DFT results

| Crystal | Space group | Case | Functional | Result |
|---|---|---|---|---|
| ScPdZn | Cmcm | - | DFT (r2SCAN) | density 7.03 g/cm³; energy above competing phases -42 meV/atom; states at Fermi level 0.52 per eV per atom |
| YPt₄Cd | F4̄3m | - | DFT (r2SCAN) | density 15.07 g/cm³; energy above competing phases -41 meV/atom; cohesive energy 5.53 eV/atom; states at Fermi level 0.33 per eV per atom |
| NbCoZnAl4 | P4/mmm | no spin | DFT (r2SCAN) | density 5.16 g/cm³; cohesive energy 4.24 eV/atom; states at Fermi level 0.32 per eV per atom |
| Nb₂CN | R3m | - | DFT (r2SCAN) | density 7.91 g/cm³; energy above competing phases 77 meV/atom; cohesive energy 7.23 eV/atom; states at Fermi level 0.44 per eV per atom |